Calculated properties

Calculations on Ti2Co6B (Fm-3m) with DFT-PBEsol yield a reflectance at 589 nm of 66.30 %, a refractive index at 589 nm of 5.301, an extinction coefficient at 589 nm of 4.818, a refractive index at 193 nm of 1.300 and an extinction coefficient at 193 nm of 2.262. Calculations on FeCo₄Sn₅ (P4/mmm, tetragonal) (using the FeCo₄Ga₅ cell parameters) with DFT-r2SCAN yield a reflectance at 589 nm of 46.48 %, a refractive index at 589 nm of 2.897, an extinction coefficient at 589 nm of 2.543, a refractive index at 193 nm of 3.094 and an extinction coefficient at 193 nm of 1.794. Calculations on HI (Fm-3m, cubic) (P = 1.5 GPa) with rev-vdW-DF2 yield a reflectance at 589 nm of 75.47 %, a refractive index at 589 nm of 3.188, an extinction coefficient at 589 nm of 5.870, a refractive index at 193 nm of 2.228 and an extinction coefficient at 193 nm of 1.151. As measured, unstrained Ag3PO4 (cubic H2_1, P-43n) has a refractive index of 1.975 (at 589 nm). With PBE0, we obtain for body-centered cubic Ag₃PO₄ (+1.5% equibiaxial strain in (001)) a reflectance at 589 nm of 9.137 %, a refractive index at 589 nm of 1.867, an extinction coefficient at 589 nm of 0.000, a refractive index at 193 nm of 2.195 and an extinction coefficient at 193 nm of 0.281. In experiments on unstrained AgInSe2 (chalcopyrite, I-42d), the refractive index is 2.62 (at 10600 nm). With DFT-PBEsol, we obtain for chalcopyrite AgInSe₂ (I-42d, tetragonal) (+2.4% strain along the [001] axis, no transverse cell relaxation) a reflectance at 589 nm of 31.47 %, a refractive index at 589 nm of 2.922, an extinction coefficient at 589 nm of 1.293, a refractive index at 193 nm of 1.664 and an extinction coefficient at 193 nm of 1.863. Calculations on AlP₅N₅As (P-6m2, hexagonal) with r²SCAN+D3(BJ) yield a reflectance at 589 nm of 49.20 %, a refractive index at 589 nm of 2.875, an extinction coefficient at 589 nm of 2.761, a refractive index at 193 nm of 1.518 and an extinction coefficient at 193 nm of 1.891. Calculations on PrMo₂Si₂C (P4/mmm, tetragonal) ((001) plane strained biaxially by -2.25%, remaining dimensions unchanged) with DFT-PBEsol yield a reflectance at 589 nm of 51.67 %, a refractive index at 589 nm of 3.189, an extinction coefficient at 589 nm of 2.974, a refractive index at 193 nm of 1.949 and an extinction coefficient at 193 nm of 2.494. Calculations on ordered MnSe₀.₅Te₀.₅ (Pmmn, orthorhombic) (using the Cd₂SeTe cell parameters) with DFT-PBEsol yield a reflectance at 589 nm of 37.92 %, a refractive index at 589 nm of 3.936, an extinction coefficient at 589 nm of 0.999, a refractive index at 193 nm of 1.351 and an extinction coefficient at 193 nm of 1.732. With DFT-r2SCAN, we obtain for Mn₃AuN (P-4m2, tetragonal) (-3% equibiaxial strain in (110)) a reflectance at 589 nm of 45.51 %, a refractive index at 589 nm of 2.709, an extinction coefficient at 589 nm of 2.475, a refractive index at 193 nm of 1.702 and an extinction coefficient at 193 nm of 1.829. With DFT-PBEsol, we obtain for Ge5MgSe4Te2 (Pmm2) a reflectance at 589 nm of 53.99 %, a refractive index at 589 nm of 3.863, an extinction coefficient at 589 nm of 3.153, a refractive index at 193 nm of 0.907 and an extinction coefficient at 193 nm of 2.247. Calculations on CaRhO (P4₂/mmc, tetragonal) (using the CaRhN cell parameters) with DFT-PBEsol (remark: doubtful) yield a reflectance at 589 nm of 60.27 %, a refractive index at 589 nm of 1.932 and an extinction coefficient at 589 nm of 3.295. With DFT-PBEsol, we obtain for anatase TiO₂ (-1.5% [100] uniaxial strain) (remark: doubtful: two programs disagree under PBEsol) a reflectance at 589 nm of 21.93 % and an extinction coefficient at 193 nm of 0.907. Calculations on Co7AuIn4 (P-6m2) with DFT-r2SCAN yield a reflectance at 589 nm of 54.71 %, a refractive index at 589 nm of 2.362, an extinction coefficient at 589 nm of 3.092, a refractive index at 193 nm of 1.338 and an extinction coefficient at 193 nm of 2.259. Calculations on YPd₅Se (P4/mmm, tetragonal) with DFT-r2SCAN yield a reflectance at 589 nm of 51.90 %, a refractive index at 193 nm of 1.260 and an extinction coefficient at 193 nm of 1.741. With DFT-PBEsol, we obtain for Zn2In2As2SeS (Pm) (+1.12% shear strain between [100] and [010]) a reflectance at 589 nm of 33.83 %, a refractive index at 589 nm of 3.677, an extinction coefficient at 589 nm of 0.595, a refractive index at 193 nm of 1.593 and an extinction coefficient at 193 nm of 2.203. Experimentally, HgTe (F-43m) at ambient pressure has a refractive index of 3.7. Calculations on HgTe (P6₃/mmc, hexagonal) (P = 4 GPa) with revTPSS yield a reflectance at 589 nm of 39.33 %, a refractive index at 589 nm of 3.986, an extinction coefficient at 589 nm of 1.192, a refractive index at 193 nm of 1.316 and an extinction coefficient at 193 nm of 1.591.